DFT results

Within r2SCAN meta-GGA, monoclinic Al4AgMg (C2/m) is found to have a shortest Al–neighbor distance in the first coordination shell of 2.822 Å and a maximum distance from Al to its first-shell neighbors of 3.018 Å.
monoclinic AlBN2 (Cm) was studied in rev-vdW-DF2, where its shortest Al–neighbor distance in the first coordination shell equals 1.865 Å and its maximum distance from Al to its first-shell neighbors equals 2.126 Å.
monoclinic AlWO4 (C2/m) was studied in HSE06 hybrid DFT, where its shortest Al–neighbor distance in the first coordination shell equals 1.886 Å and its maximum distance from Al to its first-shell neighbors equals 1.914 Å.
monoclinic GaAlY6Se4 (C2/m) was studied in r2SCAN meta-GGA, where its shortest Al–neighbor distance in the first coordination shell equals 2.931 Å and its maximum distance from Al to its first-shell neighbors equals 2.961 Å.